Computed values

We ran GGA-PBE on Pd2Ni2SnSi3 in Pm and found that its average distance from the Sn site to its 8 nearest neighbors is 2.730 Å.

Experiment gives unstrained FePt3 (Pm-3m) an ordered moment of 3.3 μB (for Fe). When the Fe-Pt compound FePt3 in No. 123 (ε_biax = +2.25% in the (001) plane) is calculated with LAK, the density of states within about 0.4 eV of the Fermi energy is 0.641 states/eV per atom and the maximum spin magnetic moment on a single atom is 3.631 μB.

We ran GGA-PBE on the Ni-Pt compound NiPt in No. 141 (in the unit cell of NiCu) and found that its (ρλ)_avg over directions is 5.689 10⁻¹⁶ Ω m², its basal-plane ρλ is 5.334 10⁻¹⁶ Ω m² and its product of resistivity and electron mean free path along the c direction is 6.564 10⁻¹⁶ Ω m².

We ran GFN1-xTB (tight binding) on a sheet of ZrPtS2Se2 (+3% uniaxial strain along a shortest lattice vector) and found that its hole effective mass m_h* harmonically averaged over directions is 1.371 m0, its E_strained − E_unstrained is 5.299 meV atom⁻¹ and its 2D uniaxial stress σ (positive in tension) is 1.504 N/m.

Experimentally, HgS (cinnabar, P3121) has a transverse speed of sound of 1.27 km/s. We ran revPBE on rock-salt HgS in Fm-3m and found that its density of states within about 0.2 eV of the Fermi energy is 0.398 states/eV per atom, its Fermi-surface average of v_F is 4.722 10⁵ m/s, its arithmetic mean of the Voigt and Reuss shear moduli is 22.82 GPa, its Hill Young's modulus E_H is 62.41 GPa, its C44 is 21.44 GPa and its transverse sound velocity v_t of the polycrystalline aggregate is 1.592 km s⁻¹.

We ran GGA-PBEsol on the Au-Zn-Al compound AuZn4Al5 in No. 8 and found that its density of states within about 0.2 eV of the Fermi energy is 0.334 states/eV per atom.

When an isolated sheet of ordered W0.5Mo0.5S2 (in-plane strain: +4%, biaxial) is calculated with optB88-vdW, the E_strained − E_unstrained is 46.28 meV atom⁻¹ and the average in-plane stress σ_2D (+ tensile, − compressive) is 5.771 N/m.

When InAlAsSb in Pmm2 is calculated with vdW-DF-cx, the computed energy band gap is 0.20 eV.

Experiment gives unstrained WO3 (P21/c) a smallest direct gap of 3.5 eV (direct optical gap, photoelectrochemical). When WO3 in P-421m (+1.5% uniaxial strain along [110], other dimensions held) is calculated with HSE06@PBE, the computed smallest valence-to-conduction band gap at the same k-point is 3.030 eV.

When a sheet of TiVO4 (+0.75% uniaxial strain in its plane, at right angles to a shortest lattice vector) is calculated with WC, the density of states within about 0.2 eV of the Fermi energy is 0.530 states/eV per atom, the spin polarization near the Fermi level is 99.98 % and the maximum spin magnetic moment on a single atom is 0.770 μB.

We ran PET-MAD-S 1.6 (machine-learned potential) on tungsten ruthenium silicide (WRuSi4) in No. 12 and found that its incompressibility is 181 GPa.

When barium zirconium titanium oxide (Ba3ZrTi2O9) in No. 35 (ε_biax = -0.8% in the (100) plane) is calculated with GGA-PBEsol, the maximum first-shell bond length around barium is 2.962 Å and the out-of-plane strain normal to (100) is 0.472 %.

When yttrium scandium nitride (YSc2N3) in No. 164 (ε_biax = -0.8% in the (0001) plane) is calculated with MACE-MPA-0+D3(BJ) (machine-learned potential), the cell volume per atom is 12.2 Å³/atom.

We ran GGA-PBE on ordered Ga0.5In0.5N in No. 129 and found that its cell volume per atom is 11.5 Å³/atom.

We ran GLLB-SC on ordered Sn0.5Si0.5O2 in No. 14 (ε_biax = -2.4% in the (001) plane) and found that its electron band mass is 0.37 m0.

We ran GFN1-xTB (tight binding) on B1 vanadium monocarbide (at 20 GPa) (remark: without LO-TO splitting) and found that its highest-frequency Γ mode without LO–TO splitting is 515 cm-1.